Calculations on aqueous Si-O scission with HF as the etching species (Si(OH)3-OSi(OH)2F cluster for SiO2) (3 further explicit waters, etchant at 1 mol/L, associative path) with ωB97M-V/C-PCM//B3LYP-D4 (remark: this method missed its lab check) yield an overall free-energy barrier ΔG‡ (25 °C, largest climb from the reactants or any earlier minimum) of 56.7 kJ/mol and a base-10 logarithm of the per-bond Eyring rate in s⁻¹ at 25 °C and an etchant concentration of 1 mol L⁻¹ of 2.9. With LC-ωPBE-D3(BJ)/SMD//B3LYP-D4, we obtain for the aqueous cleavage of the Si-C bond of Si(OH)2-CH2 in the ring Si(OH)2CH2(SiH2CH2)2 (a cluster model of SiC or SiCO) by HF (3 further explicit waters, etchant at 1 mol/L, associative path) (remark: this method missed its lab check; a lower path may exist) an overall free-energy barrier ΔG‡ (25 °C, largest climb from the reactants or any earlier minimum) of 183.1 kJ/mol and a base-10 logarithm of the per-bond Eyring rate in s⁻¹ at 25 °C and an etchant concentration of 1 mol L⁻¹ of -19.3.